Within MACE-MPA-0 (machine-learned potential), Sb_{Si} (site 5 of 5) in SnGeSi₁₄ (P4̄2m, #111) (1 of 28 replaced) is found to have a substitution energy E_sub of 0.43 eV.

Te_{P} in zinc-blende gallium phosphide (F4̄3m, #216) (1 of 27 replaced) was studied in vdW-DF-C09 (remark: doubtful: it includes the strain energy of another functional's geometry), where its substitution energy E_sub equals 1.53 eV.

Cl_{S} (next to 3 W) in TaWS₄ (P6̄m2, #187) (1 of 16 replaced) was studied in PBE+D3(BJ), where its substitution energy E_sub equals 0.93 eV.

S substituting for N (site 6 of 6) in In5AlN6 (P3m1) (1 in 18) was studied in PBE (remark: doubtful: it includes the strain energy of another functional's geometry), where its substitution energy E_sub equals -0.31 eV.

N_{H} in Li₄RhH₄ (I4/m, #87) (1 of 16 replaced) was studied in PBEsol, where its substitution energy E_sub equals 0.07 eV.

Mn_{Ga} in wurtzite gallium nitride (1 of 18 replaced) was studied in PBE (remark: doubtful: it includes the strain energy of another functional's geometry), where its substitution energy E_sub equals 1.46 eV.

Rb_{Sr} in cubic strontium titanate (Pm3̄m, #221) (1 of 8 replaced) was studied in PBEsol (remark: doubtful), where its substitution energy E_sub equals 4.78 eV.

Within PBEsol, Te substituting for As in B2NAs (P-4m2) (1 in 8) (remark: doubtful: it includes the strain energy of another functional's geometry) is found to have a substitution energy E_sub of 3.62 eV.

F_{O} (next to 1 Ti) in BaPbTi₂O₆ (I4mm, #107) (1 of 18 replaced) was studied in AM05 (remark: doubtful: it includes the strain energy of another functional's geometry), where its substitution energy E_sub equals -0.91 eV.

Bi_{Se} (site 3 of 5) in Pt₃TeSe₅ (P3m1, #156) (1 of 20 replaced) was studied in rev-vdW-DF2, where its substitution energy E_sub equals 0.46 eV.

Mn_{Sb} (next to 6 Se) in GeSb₂Se₂Te₂ (R3m, #160) (1 of 8 replaced) was studied in LDA (remark: doubtful: it includes the strain energy of another functional's geometry), where its substitution energy E_sub equals -0.10 eV.

Within PET-OMAD-S+D3(BJ) (machine-learned potential), Al_{In} in InGa₃Se₃S (P3m1, #156) (1 of 4 replaced) is found to have a substitution energy E_sub of -0.66 eV.

Sb_{Cd} in cadmium indate (CdIn₂O₄) (I4₁/amd, #141) (1 of 4 replaced) was studied in optB88-vdW (remark: doubtful: it includes the strain energy of another functional's geometry), where its substitution energy E_sub equals 1.56 eV.

Within PET-OMAD-S (machine-learned potential), Mg_{Al} (site 2 of 5) in GaAl₅Sb₆ (Pm, #6) (1 of 10 replaced) is found to have a substitution energy E_sub of 0.28 eV.

Within MACE-MPA-0 (machine-learned potential), Mo substituting for Ti (next to 2 C and 4 N) in Ti5CN4 (I4/m) (1 in 15) is found to have a substitution energy E_sub of 2.21 eV.

Within PBEsol, Si_{In} in ScZnInO₄ (R3m, #160) (1 of 4 replaced) (remark: doubtful) is found to have a substitution energy E_sub of -0.46 eV.

Al_{Ga} in Be₄ReGa (F4̄3m, #216) (1 of 4 replaced) was studied in WC (remark: doubtful: it includes the strain energy of another functional's geometry), where its substitution energy E_sub equals -0.84 eV.

Te substituting for Br in Cs4Cl3Br (Pmmm) (1 in 4) was studied in LDA, where its substitution energy E_sub equals 3.68 eV.

Si_{Ga} in stannite CuZn₂GaS₄ (1 of 4 replaced) was studied in PET-OMat-S (machine-learned potential), where its substitution energy E_sub equals 1.26 eV.

Within PET-MAD-S 1.6 (machine-learned potential), Hf substituting for Au in Au (Im-3m) (1 in 32) is found to have a substitution energy E_sub of -1.76 eV.

Within PBE, Al_{Sn} in Mg₂SnSiN₄ (C2, #5) (1 of 4 replaced) (remark: doubtful) is found to have a substitution energy E_sub of -1.22 eV.

Cl_{Se} (site 2 of 3) in W₂SSe₃ (P3m1, #156) (1 of 12 replaced) was studied in PBE (remark: doubtful: it includes the strain energy of another functional's geometry), where its substitution energy E_sub equals 1.21 eV.

Pb_{Zr} in ZrNbC₂ (P4/mmm, #123) (1 of 8 replaced) was studied in PBE, where its substitution energy E_sub equals 8.08 eV.

Sn_{Sb} in antimony telluride (Sb₂Te₃) (R3̄m, #166) ((0001)-oriented, in-plane biaxial strain of -1%, 1 of 14 sites doped) was studied in PBE+D3(BJ) (remark: doubtful), where its substitution energy E_sub equals -0.35 eV.